Calculated properties

Crystal & System & Method & Remark & Result \\
\hline
reconstructed β-Si$_{3}$N$_{4}$(0001) surface, free of adsorbates & one impact of a neutral 25 eV Ar atom, incident along the normal, on a line that passes 0.67 Å from N 0.5 Å below the top and 1.64 Å from Si 0.9 Å below the top, slab at 0 K, depths below the host's highest atom, negative above it & r2SCAN molecular dynamics & one trajectory, not a mean & kinetic energy of the slab (at 42 fs) 8.80 eV; kinetic energy of the slab (at 55.1 fs) 5.39 eV; kinetic energy of the slab (at 116.8 fs) 6.01 eV; kinetic energy of the slab (at 167.3 fs) 6.20 eV; kinetic energy of the slab (at 220.2 fs) 7.83 eV; kinetic energy of the slab (at 253.4 fs) 6.01 eV \\
adsorbate-free buckled-dimer Si(100)-p(2×2) surface & one impact of a neutral 25 eV Ar atom, incident at 75° from the normal, on a line that passes 1.56 Å from Si at the top and 1.55 Å from Si 0.7 Å below the top, slab at 0 K, depths below the host's highest atom, negative above it & r2SCAN molecular dynamics & one trajectory, not a mean & kinetic energy of the slab (at 1.2 fs) 0.00 eV; kinetic energy of the slab (at 7.1 fs) 0.00 eV; kinetic energy of the slab (at 13 fs) 0.00 eV; kinetic energy of the slab (at 18.9 fs) 0.00 eV; kinetic energy of the slab (at 24.8 fs) 0.00 eV; kinetic energy of the slab (at 30.7 fs) 0.00 eV \\